Computed values

Formula & Case & Functional & Remark & Result \\
\hline
otherwise H-covered Ge(110) & reaction Si(SiH3)4(g) → Si(SiH3)3* + SiH3* (dissociative adsorption) at two bonded surface atoms (bare Ge and bare Ge), 1.36 nm² cell & transition-state theory on r2SCAN+rVV10 & this method missed its lab check on barriers & common logarithm of the rate constant in s⁻¹ for the adsorbed reactant to cross the barrier at 300 °C 4.6; common logarithm of the rate constant in s⁻¹ for the adsorbed reactant to cross the barrier at 400 °C 5.8; common logarithm of the rate constant in s⁻¹ for the adsorbed reactant to cross the barrier at 500 °C 6.7 \\
AlN(10-10) with NH₂ and H coadsorbed on all surface Al and N sites, respectively (one per site) & reaction N-H* + Ti(OiPr)4 → N-Ti(OiPr)3* + iPrOH (first ligand exchange), slab area 0.93 nm² per cell & transition-state theory on HSE06-D3(BJ)//r2SCAN+rVV10 & r2SCAN+rVV10 missed its lab check on barriers; crowded by its periodic images; the products lie above the transition state & lg(k/s⁻¹) for passage over the barrier from the adsorbed state at 100 °C 3.4; lg(k/s⁻¹) for passage over the barrier from the adsorbed state at 200 °C 5.3; lg(k/s⁻¹) for passage over the barrier from the adsorbed state at 300 °C 6.4; lg(k/s⁻¹) for passage over the barrier from the adsorbed state at 400 °C 7.3 \\